Calculated properties

According to r2SCAN, Ca2FeGaO5 (calcium iron gallium oxide) in No. 46 has a largest atomic moment of 3.76 μB, a magnetisation of 0.00 T and a lead of parallel spins over the best other order of -227 meV per magnetic atom.
According to r2SCAN+rVV10, BaZnBr4 (barium zinc bromide) in No. 88 has a density of 4.50 g/cm³, an energy above competing phases of 18 meV/atom and a cohesive energy of 3.41 eV/atom.
According to r2SCAN+U, FeOs2O6 (iron osmium oxide) in No. 12 has a bulk modulus of 232 GPa.
At the HSE06 level, TiSiO4 in I41md shows a magnetic moment of 0.00 μB per atom.